Crystal & System & Theory & Remark & Result \\
\hline
vapor-phase ligand metathesis of WHBr$_{4}$ with BH$_{3}$ giving WH$_{2}$Br$_{3}$ and BH$_{2}$Br & - & transition-state theory with Eckart tunneling on ωB97M-V//ωB97X-D3(BJ) (ωB97X-V for some structures) & not checked against measurements; a far lower saddle may exist; overstated, as the saddle lies below the reactants; another path may be far faster; strong spin-orbit coupling is left out & log₁₀ of the rate coefficient in cm³ molecule⁻¹ s⁻¹ at 100 °C in the high-pressure limit -9.8; log₁₀ of the rate coefficient in cm³ molecule⁻¹ s⁻¹ at 200 °C in the high-pressure limit -10.5; log₁₀ of the rate coefficient in cm³ molecule⁻¹ s⁻¹ at 300 °C in the high-pressure limit -11.0; log₁₀ of the rate coefficient in cm³ molecule⁻¹ s⁻¹ at 400 °C in the high-pressure limit -11.3 \\
gas-phase abstraction Pt(CH3)2(cod) + O → Pt(CH2)(CH3)(cod) + OH & cod: 1,5-cyclooctadiene & transition-state theory with Eckart tunneling on PW6B95-D3(BJ)//ωB97X-D3(BJ) & not checked against measurements & log₁₀ of the rate coefficient in cm³ molecule⁻¹ s⁻¹ at 100 °C in the high-pressure limit -10.8; log₁₀ of the rate coefficient in cm³ molecule⁻¹ s⁻¹ at 200 °C in the high-pressure limit -11.1; log₁₀ of the rate coefficient in cm³ molecule⁻¹ s⁻¹ at 300 °C in the high-pressure limit -11.2; log₁₀ of the rate coefficient in cm³ molecule⁻¹ s⁻¹ at 400 °C in the high-pressure limit -11.3 \\
vapor-phase ligand metathesis of W(CH$_{3}$)$_{6}$ with AlH$_{3}$ giving WH(CH$_{3}$)$_{5}$ and AlH$_{2}$(CH$_{3}$) & - & transition-state theory with Eckart tunneling on PW6B95-D3(BJ)//ωB97X-D3(BJ) (ωB97X-V for some structures) & not checked against measurements; overstated, as the saddle lies below the reactants & log₁₀ of the rate coefficient in cm³ molecule⁻¹ s⁻¹ at 100 °C in the high-pressure limit -10.7; log₁₀ of the rate coefficient in cm³ molecule⁻¹ s⁻¹ at 200 °C in the high-pressure limit -11.3; log₁₀ of the rate coefficient in cm³ molecule⁻¹ s⁻¹ at 300 °C in the high-pressure limit -11.6; log₁₀ of the rate coefficient in cm³ molecule⁻¹ s⁻¹ at 400 °C in the high-pressure limit -11.8 \\
gas-phase reaction Hf(CH3O)(MeCp)2(CH3) + HOSiH2OSiH2OH → Hf(OSiH2OSiH2OH)(CH3O)(MeCp)2 + CH4 & path: direct proton transfer from the second OH; second reactant: a molecular model of a pair of neighbouring silanols; surface modeled: silica & transition-state theory with Eckart tunneling on PBE0-D3(BJ)//ωB97X-D3(BJ) & not checked against measurements; overstated, as the saddle lies below the reactants & log₁₀ of the rate coefficient in cm³ molecule⁻¹ s⁻¹ at 100 °C in the high-pressure limit -18.9; log₁₀ of the rate coefficient in cm³ molecule⁻¹ s⁻¹ at 200 °C in the high-pressure limit -18.8; log₁₀ of the rate coefficient in cm³ molecule⁻¹ s⁻¹ at 300 °C in the high-pressure limit -18.7; log₁₀ of the rate coefficient in cm³ molecule⁻¹ s⁻¹ at 400 °C in the high-pressure limit -18.6 \\
gas-phase EtCp protonolysis (EtCp)Rh(CO)2 + CH$_{3}$CH$_{2}$OH → Rh(CH$_{3}$CH$_{2}$O)(CO)$_{2}$ + EtCpH & EtCpH: 1-ethylcyclopentadiene & transition-state theory with Eckart tunneling on PBE0-D3(BJ)//ωB97X-D3(BJ) & the same calculation in ωB97M-V missed its lab check on rates & log₁₀ of the rate coefficient in cm³ molecule⁻¹ s⁻¹ at 100 °C in the high-pressure limit -29.9; log₁₀ of the rate coefficient in cm³ molecule⁻¹ s⁻¹ at 200 °C in the high-pressure limit -25.9; log₁₀ of the rate coefficient in cm³ molecule⁻¹ s⁻¹ at 300 °C in the high-pressure limit -23.9; log₁₀ of the rate coefficient in cm³ molecule⁻¹ s⁻¹ at 400 °C in the high-pressure limit -22.6 \\
gas-phase ligand exchange Pt(CH3)3Cp + SiH3N(CH3)2 → Pt(N(CH3)2)(CH3)2Cp + SiH3CH3 & - & transition-state theory with Eckart tunneling on PBE0-D3(BJ)//ωB97X-D3(BJ) & not checked against measurements & log₁₀ of the rate coefficient in cm³ molecule⁻¹ s⁻¹ at 100 °C in the high-pressure limit -41.6; log₁₀ of the rate coefficient in cm³ molecule⁻¹ s⁻¹ at 200 °C in the high-pressure limit -36.4; log₁₀ of the rate coefficient in cm³ molecule⁻¹ s⁻¹ at 300 °C in the high-pressure limit -33.0; log₁₀ of the rate coefficient in cm³ molecule⁻¹ s⁻¹ at 400 °C in the high-pressure limit -30.6 \\
protolysis of Rh(Me-amd)(CO)$_{2}$ by CH$_{3}$SH in the gas phase, giving Rh(CH$_{3}$S)(CO)$_{2}$ and HMe-amd & HMe-amd: N,N'-dimethylacetamidine, Me-amd: N,N'-dimethylacetamidinate & transition-state theory with Eckart tunneling on ωB97M-V//ωB97X-D3(BJ) & this method missed its lab check on rates & log₁₀ of the rate coefficient in cm³ molecule⁻¹ s⁻¹ at 100 °C in the high-pressure limit -17.9; log₁₀ of the rate coefficient in cm³ molecule⁻¹ s⁻¹ at 200 °C in the high-pressure limit -17.3; log₁₀ of the rate coefficient in cm³ molecule⁻¹ s⁻¹ at 300 °C in the high-pressure limit -16.8; log₁₀ of the rate coefficient in cm³ molecule⁻¹ s⁻¹ at 400 °C in the high-pressure limit -16.5 \\
the gas-phase insertion WF6 + GeH2 → W(GeH2F)F5 & - & transition-state theory with Eckart tunneling on PBE0-D3(BJ)//ωB97X-D3(BJ) (ωB97X-V for some structures) & the same calculation in ωB97M-V missed its lab check on rates; may be far slower at low pressure & log₁₀ of the rate coefficient in cm³ molecule⁻¹ s⁻¹ at 100 °C in the high-pressure limit -14.8; log₁₀ of the rate coefficient in cm³ molecule⁻¹ s⁻¹ at 200 °C in the high-pressure limit -14.3; log₁₀ of the rate coefficient in cm³ molecule⁻¹ s⁻¹ at 300 °C in the high-pressure limit -14.0; log₁₀ of the rate coefficient in cm³ molecule⁻¹ s⁻¹ at 400 °C in the high-pressure limit -13.8 \\
gas-phase abstraction W((CH3)3CN)2(N(CH3)2)2 + H → W(CH3C(CH2)(CH3)N)((CH3)3CN)(N(CH3)2)2 + H2 & - & transition-state theory with Eckart tunneling on ωB97M-V//ωB97X-D3(BJ) & not checked against measurements & log₁₀ of the rate coefficient in cm³ molecule⁻¹ s⁻¹ at 100 °C in the high-pressure limit -15.7; log₁₀ of the rate coefficient in cm³ molecule⁻¹ s⁻¹ at 200 °C in the high-pressure limit -14.6; log₁₀ of the rate coefficient in cm³ molecule⁻¹ s⁻¹ at 300 °C in the high-pressure limit -13.8; log₁₀ of the rate coefficient in cm³ molecule⁻¹ s⁻¹ at 400 °C in the high-pressure limit -13.2 \\
gas-phase protolysis Ti(CH3)2Cp2 + HCOOH → Ti(HCOO)(CH3)Cp2 + CH4 & - & transition-state theory with Eckart tunneling on r2SCAN-D4//ωB97X-D3(BJ) & the same calculation in ωB97M-V missed its lab check on rates & log₁₀ of the rate coefficient in cm³ molecule⁻¹ s⁻¹ at 100 °C in the high-pressure limit -17.6; log₁₀ of the rate coefficient in cm³ molecule⁻¹ s⁻¹ at 200 °C in the high-pressure limit -17.1; log₁₀ of the rate coefficient in cm³ molecule⁻¹ s⁻¹ at 300 °C in the high-pressure limit -16.8; log₁₀ of the rate coefficient in cm³ molecule⁻¹ s⁻¹ at 400 °C in the high-pressure limit -16.5 \\
gas-phase abstraction Mo((CH3)3CN)2Cl2 + H → Mo((CH3)3CN)2Cl + HCl & - & transition-state theory with Eckart tunneling on PW6B95-D3(BJ)//ωB97X-D3(BJ) & not checked against measurements; overstated, as the saddle lies below the reactants & log₁₀ of the rate coefficient in cm³ molecule⁻¹ s⁻¹ at 100 °C in the high-pressure limit -9.3; log₁₀ of the rate coefficient in cm³ molecule⁻¹ s⁻¹ at 200 °C in the high-pressure limit -9.5; log₁₀ of the rate coefficient in cm³ molecule⁻¹ s⁻¹ at 300 °C in the high-pressure limit -9.8; log₁₀ of the rate coefficient in cm³ molecule⁻¹ s⁻¹ at 400 °C in the high-pressure limit -9.9 \\
the gas-phase protolysis InCl3 + PH3 → In(PH2)Cl2 + HCl & - & transition-state theory with Eckart tunneling on PBE0-D3(BJ)//ωB97X-D3(BJ) & the same calculation in ωB97M-V missed its lab check on rates & log₁₀ of the rate coefficient in cm³ molecule⁻¹ s⁻¹ at 100 °C in the high-pressure limit -18.5; log₁₀ of the rate coefficient in cm³ molecule⁻¹ s⁻¹ at 200 °C in the high-pressure limit -17.4; log₁₀ of the rate coefficient in cm³ molecule⁻¹ s⁻¹ at 300 °C in the high-pressure limit -16.6; log₁₀ of the rate coefficient in cm³ molecule⁻¹ s⁻¹ at 400 °C in the high-pressure limit -16.0 \\
vapor-phase ligand metathesis of Co(CH$_{2}$CHCH$_{2}$)(CO)$_{3}$ with SiH(CH$_{3}$)$_{3}$ giving CoH(CO)$_{3}$ and Si(CH$_{2}$CHCH$_{2}$)(CH$_{3}$)$_{3}$ & - & transition-state theory with Eckart tunneling on PW6B95-D3(BJ)//ωB97X-D3(BJ) & not checked against measurements & log₁₀ of the rate coefficient in cm³ molecule⁻¹ s⁻¹ at 100 °C in the high-pressure limit -34.7; log₁₀ of the rate coefficient in cm³ molecule⁻¹ s⁻¹ at 200 °C in the high-pressure limit -30.6; log₁₀ of the rate coefficient in cm³ molecule⁻¹ s⁻¹ at 300 °C in the high-pressure limit -28.0; log₁₀ of the rate coefficient in cm³ molecule⁻¹ s⁻¹ at 400 °C in the high-pressure limit -26.1 \\
the gas-phase protolysis Ta(CH3)2Cl3 + HCl → Ta(CH3)Cl4 + CH4 & - & transition-state theory with Eckart tunneling on CCSD(T)//ωB97X-D3(BJ) & the same calculation in ωB97M-V missed its lab check on rates; its basis overbinds saddles with such heavy atoms, so the barrier is probably too low & log₁₀ of the rate coefficient in cm³ molecule⁻¹ s⁻¹ at 100 °C in the high-pressure limit -18.4; log₁₀ of the rate coefficient in cm³ molecule⁻¹ s⁻¹ at 200 °C in the high-pressure limit -17.4; log₁₀ of the rate coefficient in cm³ molecule⁻¹ s⁻¹ at 300 °C in the high-pressure limit -16.7; log₁₀ of the rate coefficient in cm³ molecule⁻¹ s⁻¹ at 400 °C in the high-pressure limit -16.2 \\
gas-phase formation of HfF$_{2}$I$_{2}$ and HF from HfF$_{3}$I and HI by protonolysis & - & transition-state theory with Eckart tunneling on r2SCAN-D4//ωB97X-D3(BJ) & the same calculation in ωB97M-V missed its lab check on rates & log₁₀ of the rate coefficient in cm³ molecule⁻¹ s⁻¹ at 100 °C in the high-pressure limit -16.7; log₁₀ of the rate coefficient in cm³ molecule⁻¹ s⁻¹ at 200 °C in the high-pressure limit -15.9; log₁₀ of the rate coefficient in cm³ molecule⁻¹ s⁻¹ at 300 °C in the high-pressure limit -15.4; log₁₀ of the rate coefficient in cm³ molecule⁻¹ s⁻¹ at 400 °C in the high-pressure limit -15.1 \\
gas-phase protolysis Pt(CH3)2(cod) + CH3CH(CH3)OH → Pt(CH3CH(CH3)O)(CH3)(cod) + CH4 & cod: 1,5-cyclooctadiene & transition-state theory with Eckart tunneling on r2SCAN-D4//ωB97X-D3(BJ) & the same calculation in ωB97M-V missed its lab check on rates & log₁₀ of the rate coefficient in cm³ molecule⁻¹ s⁻¹ at 100 °C in the high-pressure limit -30.4; log₁₀ of the rate coefficient in cm³ molecule⁻¹ s⁻¹ at 200 °C in the high-pressure limit -27.6; log₁₀ of the rate coefficient in cm³ molecule⁻¹ s⁻¹ at 300 °C in the high-pressure limit -25.7; log₁₀ of the rate coefficient in cm³ molecule⁻¹ s⁻¹ at 400 °C in the high-pressure limit -24.3 \\
gas-phase abstraction Ru(chd)(CO)3 + Br → Ru(cyclo[CH2CHCHCHCHCH])(CO)3 + HBr & chd: 1,3-cyclohexadiene & transition-state theory with Eckart tunneling on r2SCAN-D4//ωB97X-D3(BJ) & not checked against measurements; overstated, as the saddle lies below the reactants & log₁₀ of the rate coefficient in cm³ molecule⁻¹ s⁻¹ at 100 °C in the high-pressure limit -9.6; log₁₀ of the rate coefficient in cm³ molecule⁻¹ s⁻¹ at 200 °C in the high-pressure limit -9.5; log₁₀ of the rate coefficient in cm³ molecule⁻¹ s⁻¹ at 300 °C in the high-pressure limit -9.5; log₁₀ of the rate coefficient in cm³ molecule⁻¹ s⁻¹ at 400 °C in the high-pressure limit -9.4 \\
gas-phase protolysis MoHCp2(OH) + H2O → MoCp2(OH)2 + H2 & - & transition-state theory with Eckart tunneling on ωB97M-V//ωB97X-D3(BJ) & this method missed its lab check on rates & log₁₀ of the rate coefficient in cm³ molecule⁻¹ s⁻¹ at 100 °C in the high-pressure limit -39.9; log₁₀ of the rate coefficient in cm³ molecule⁻¹ s⁻¹ at 200 °C in the high-pressure limit -34.3; log₁₀ of the rate coefficient in cm³ molecule⁻¹ s⁻¹ at 300 °C in the high-pressure limit -30.6; log₁₀ of the rate coefficient in cm³ molecule⁻¹ s⁻¹ at 400 °C in the high-pressure limit -27.9 \\
gas-phase formation of GeF$_{4}$ and HCl from GeClF$_{3}$ and HF by protonolysis & - & transition-state theory with Eckart tunneling on PBE0-D3(BJ)//ωB97X-D3(BJ) & the same calculation in ωB97M-V missed its lab check on rates & log₁₀ of the rate coefficient in cm³ molecule⁻¹ s⁻¹ at 100 °C in the high-pressure limit -25.5; log₁₀ of the rate coefficient in cm³ molecule⁻¹ s⁻¹ at 200 °C in the high-pressure limit -22.9; log₁₀ of the rate coefficient in cm³ molecule⁻¹ s⁻¹ at 300 °C in the high-pressure limit -21.1; log₁₀ of the rate coefficient in cm³ molecule⁻¹ s⁻¹ at 400 °C in the high-pressure limit -19.9 \\
the gas-phase abstraction Nb(N(CH3)2)5 + H → Nb(CH3NCH2)(N(CH3)2)4 + H2 & - & transition-state theory with Eckart tunneling on PW6B95-D3(BJ)//ωB97X-D3(BJ) & not checked against measurements & log₁₀ of the rate coefficient in cm³ molecule⁻¹ s⁻¹ at 100 °C in the high-pressure limit -10.8; log₁₀ of the rate coefficient in cm³ molecule⁻¹ s⁻¹ at 200 °C in the high-pressure limit -10.7; log₁₀ of the rate coefficient in cm³ molecule⁻¹ s⁻¹ at 300 °C in the high-pressure limit -10.6; log₁₀ of the rate coefficient in cm³ molecule⁻¹ s⁻¹ at 400 °C in the high-pressure limit -10.5 \\
gas-phase formation of Pt(CH$_{3}$)Br(CO)$_{2}$ and CH$_{4}$ from Pt(CH$_{3}$)$_{2}$(CO)$_{2}$ and HBr by protonolysis & - & transition-state theory with Eckart tunneling on PW6B95-D3(BJ)//ωB97X-D3(BJ) & the same calculation in ωB97M-V missed its lab check on rates & log₁₀ of the rate coefficient in cm³ molecule⁻¹ s⁻¹ at 100 °C in the high-pressure limit -22.8; log₁₀ of the rate coefficient in cm³ molecule⁻¹ s⁻¹ at 200 °C in the high-pressure limit -20.9; log₁₀ of the rate coefficient in cm³ molecule⁻¹ s⁻¹ at 300 °C in the high-pressure limit -19.6; log₁₀ of the rate coefficient in cm³ molecule⁻¹ s⁻¹ at 400 °C in the high-pressure limit -18.6 \\
gas-phase formation of Ta(CH$_{3}$S)Cl$_{4}$ and HCl from TaCl$_{5}$ and CH$_{3}$SH by protonolysis & - & transition-state theory with Eckart tunneling on CCSD(T)//ωB97X-D3(BJ) & the same calculation in ωB97M-V missed its lab check on rates; its basis overbinds saddles with such heavy atoms, so the barrier is probably too low & log₁₀ of the rate coefficient in cm³ molecule⁻¹ s⁻¹ at 100 °C in the high-pressure limit -17.3; log₁₀ of the rate coefficient in cm³ molecule⁻¹ s⁻¹ at 200 °C in the high-pressure limit -16.7; log₁₀ of the rate coefficient in cm³ molecule⁻¹ s⁻¹ at 300 °C in the high-pressure limit -16.2; log₁₀ of the rate coefficient in cm³ molecule⁻¹ s⁻¹ at 400 °C in the high-pressure limit -15.8 \\
the gas-phase ligand exchange Ir(Me-amd)(CO)2 + SiH3N(CH3)2 → Ir(N(CH3)2)(CO)2 + SiH3N(C(CH3)(NCH3))(CH3) & Me-amd: N,N'-dimethylacetamidinate & transition-state theory with Eckart tunneling on PBE0-D3(BJ)//ωB97X-D3(BJ) & not checked against measurements; a far lower saddle may exist & log₁₀ of the rate coefficient in cm³ molecule⁻¹ s⁻¹ at 100 °C in the high-pressure limit -27.8; log₁₀ of the rate coefficient in cm³ molecule⁻¹ s⁻¹ at 200 °C in the high-pressure limit -25.5; log₁₀ of the rate coefficient in cm³ molecule⁻¹ s⁻¹ at 300 °C in the high-pressure limit -24.0; log₁₀ of the rate coefficient in cm³ molecule⁻¹ s⁻¹ at 400 °C in the high-pressure limit -22.9 \\
gas-phase protolysis PtH(CH3)2Cp + H2 → PtH2(CH3)Cp + CH4 & - & transition-state theory with Eckart tunneling on ωB97M-V//ωB97X-D3(BJ) & this method missed its lab check on rates; part of the path wasn't followed, so the barrier may be higher & log₁₀ of the rate coefficient in cm³ molecule⁻¹ s⁻¹ at 100 °C in the high-pressure limit -39.7; log₁₀ of the rate coefficient in cm³ molecule⁻¹ s⁻¹ at 200 °C in the high-pressure limit -33.9; log₁₀ of the rate coefficient in cm³ molecule⁻¹ s⁻¹ at 300 °C in the high-pressure limit -30.0; log₁₀ of the rate coefficient in cm³ molecule⁻¹ s⁻¹ at 400 °C in the high-pressure limit -27.4 \\
gas-phase reaction Ru(cyclo[CHCHCHCHN])(EtCp) + Si(OH)3(Si(OH)3) → Ru(cyclo[CHCHCHCHN])(Si(OH)3) + Si(OH)3(cyclo[C(CH2CH3)CHCHCHCH]) & second reactant: a molecular model of an oxygen vacancy, which is an Si-Si bond; surface modeled: silica & transition-state theory with Eckart tunneling on PW6B95-D3(BJ)//ωB97X-D3(BJ) & not checked against measurements; in ωB97M-V at 300 °C it's limited by the products' separation, so only an upper bound; the new group bends back onto the metal, which a surface may not allow & log₁₀ of the rate coefficient in cm³ molecule⁻¹ s⁻¹ at 100 °C in the high-pressure limit -49.8; log₁₀ of the rate coefficient in cm³ molecule⁻¹ s⁻¹ at 200 °C in the high-pressure limit -41.0; log₁₀ of the rate coefficient in cm³ molecule⁻¹ s⁻¹ at 300 °C in the high-pressure limit -35.4; log₁₀ of the rate coefficient in cm³ molecule⁻¹ s⁻¹ at 400 °C in the high-pressure limit -31.4 \\
silyl-transfer reaction RuOF$_{4}$ + SiH$_{2}$Cl$_{2}$ → RuO(SiHCl$_{2}$)F$_{3}$ + HF in the gas phase & - & transition-state theory with Eckart tunneling on PBE0-D3(BJ)//ωB97X-D3(BJ) & not checked against measurements & log₁₀ of the rate coefficient in cm³ molecule⁻¹ s⁻¹ at 100 °C in the high-pressure limit -31.0; log₁₀ of the rate coefficient in cm³ molecule⁻¹ s⁻¹ at 200 °C in the high-pressure limit -27.6; log₁₀ of the rate coefficient in cm³ molecule⁻¹ s⁻¹ at 300 °C in the high-pressure limit -25.3; log₁₀ of the rate coefficient in cm³ molecule⁻¹ s⁻¹ at 400 °C in the high-pressure limit -23.7 \\
vapor-phase ligand metathesis of MoF$_{5}$ with SiH(CH$_{3}$)$_{3}$ giving MoHF$_{4}$ and SiF(CH$_{3}$)$_{3}$ & - & transition-state theory with Eckart tunneling on PW6B95-D3(BJ)//ωB97X-D3(BJ) (ωB97X-V for some structures) & not checked against measurements & log₁₀ of the rate coefficient in cm³ molecule⁻¹ s⁻¹ at 100 °C in the high-pressure limit -16.4; log₁₀ of the rate coefficient in cm³ molecule⁻¹ s⁻¹ at 200 °C in the high-pressure limit -16.2; log₁₀ of the rate coefficient in cm³ molecule⁻¹ s⁻¹ at 300 °C in the high-pressure limit -16.0; log₁₀ of the rate coefficient in cm³ molecule⁻¹ s⁻¹ at 400 °C in the high-pressure limit -15.8 \\
gas-phase oxidative addition Mo(EtCp)2 + H2 → MoH2(EtCp)2 & - & transition-state theory with Eckart tunneling on r2SCAN-D4//ωB97X-D3(BJ) & the same calculation in ωB97M-V missed its lab check on rates; needs a change of spin, so may be far slower; may be far slower at low pressure; a path in another spin may be far faster & log10 k$_{HPL}$ (triplet pathway, T = 100 °C, k in cm³/molecule/s) -19.2; log10 k$_{HPL}$ (triplet pathway, T = 200 °C, k in cm³/molecule/s) -17.5; log10 k$_{HPL}$ (triplet pathway, T = 300 °C, k in cm³/molecule/s) -16.4; log10 k$_{HPL}$ (triplet pathway, T = 400 °C, k in cm³/molecule/s) -15.6 \\
gas-phase protolysis TaH3Cp2 + CH3OH → TaH2(CH3O)Cp2 + H2 & - & transition-state theory with Eckart tunneling on r2SCAN-D4//ωB97X-D3(BJ) & the same calculation in ωB97M-V missed its lab check on rates & log₁₀ of the rate coefficient in cm³ molecule⁻¹ s⁻¹ at 100 °C in the high-pressure limit -29.8; log₁₀ of the rate coefficient in cm³ molecule⁻¹ s⁻¹ at 200 °C in the high-pressure limit -26.5; log₁₀ of the rate coefficient in cm³ molecule⁻¹ s⁻¹ at 300 °C in the high-pressure limit -24.3; log₁₀ of the rate coefficient in cm³ molecule⁻¹ s⁻¹ at 400 °C in the high-pressure limit -22.8 \\
gas-phase silylation Pt(CH3)3Cp + SiH4 → Pt(SiH3)(CH3)2Cp + CH4 & - & transition-state theory with Eckart tunneling on ωB97M-V//ωB97X-D3(BJ) & not checked against measurements; part of the path wasn't followed, so the barrier may be higher; a lower saddle may exist; one step's saddle wasn't found in DFT & log₁₀ of the rate coefficient in cm³ molecule⁻¹ s⁻¹ at 100 °C in the high-pressure limit -35.8; log₁₀ of the rate coefficient in cm³ molecule⁻¹ s⁻¹ at 200 °C in the high-pressure limit -31.2; log₁₀ of the rate coefficient in cm³ molecule⁻¹ s⁻¹ at 300 °C in the high-pressure limit -28.2; log₁₀ of the rate coefficient in cm³ molecule⁻¹ s⁻¹ at 400 °C in the high-pressure limit -26.0 \\
the gas-phase insertion SiH2Cl2 + SiHCl → SiH2ClSiHCl2 & - & transition-state theory with Eckart tunneling on CCSD(T)//ωB97X-D3(BJ) & the same calculation in ωB97M-V missed its lab check on rates; overstated, as the saddle lies below the reactants; may be far slower at low pressure & log₁₀ of the rate coefficient in cm³ molecule⁻¹ s⁻¹ at 100 °C in the high-pressure limit -15.9; log₁₀ of the rate coefficient in cm³ molecule⁻¹ s⁻¹ at 200 °C in the high-pressure limit -15.5; log₁₀ of the rate coefficient in cm³ molecule⁻¹ s⁻¹ at 300 °C in the high-pressure limit -15.3; log₁₀ of the rate coefficient in cm³ molecule⁻¹ s⁻¹ at 400 °C in the high-pressure limit -15.1 \\
homogeneous gas reaction SiF$_{4}$ + GeH$_{2}$ → GeH$_{2}$FSiF$_{3}$ (bond insertion) & - & transition-state theory with Eckart tunneling on ωB97M-V//ωB97X-D3(BJ) & this method missed its lab check on rates; may be far slower at low pressure & log₁₀ of the rate coefficient in cm³ molecule⁻¹ s⁻¹ at 100 °C in the high-pressure limit -19.5; log₁₀ of the rate coefficient in cm³ molecule⁻¹ s⁻¹ at 200 °C in the high-pressure limit -18.1; log₁₀ of the rate coefficient in cm³ molecule⁻¹ s⁻¹ at 300 °C in the high-pressure limit -17.2; log₁₀ of the rate coefficient in cm³ molecule⁻¹ s⁻¹ at 400 °C in the high-pressure limit -16.5 \\